With r2SCAN+U, we obtain for Fe1 O4 Ta1 (space group I41md, #109) a crystallographic density Dx of 7.47 g cm⁻³ and an energy above the lowest-energy combination of other phases of 19 meV atom⁻¹.